monoclinic Hg3SnTe3S in Cm by DFT (r2SCAN) -> mean distance between the mercury site and the 6 closest atoms 3.084 Å
monoclinic Hg3Sn3Se4Te2 in C2/m by DFT (r2SCAN) -> mean distance between the mercury site and the 6 closest atoms 3.001 Å
monoclinic Mg2SnHgSe4 in C2/m by DFT (r2SCAN) -> mean distance between the mercury site and the 6 closest atoms 2.928 Å
Sn3Hg3Se2Te4 in Cm by r²SCAN+rVV10 -> mean distance between the mercury site and the 6 closest atoms 3.043 Å
monoclinic SnPbHg6Se6Te2 in Pm by DFT (PBEsol) -> mean distance between the mercury site and the 6 closest atoms 2.900 Å
monoclinic Ta2HgBr6 in C2/m by r²SCAN+D3(BJ) -> mean distance between the mercury site and the 6 closest atoms 3.509 Å
monoclinic Hg6S2SeTe3 in C2/m by DFT (r2SCAN) -> mean distance between the mercury site and the 6 closest atoms 2.934 Å
monoclinic ordered HgS0.4Se0.4Te0.2 in C2/m, using the Pb5S2Se2Te cell parameters by DFT (r2SCAN) -> mean distance between the mercury site and the 6 closest atoms 3.098 Å
monoclinic ordered Mg0.5Hg0.5S0.75Se0.25 in C2/m by DFT (PBEsol) -> mean distance between the mercury site and the 6 closest atoms 2.776 Å
PbSn4HgSe6 in P2/m by DFT (r2SCAN) -> mean distance between the mercury site and the 6 closest atoms 2.995 Å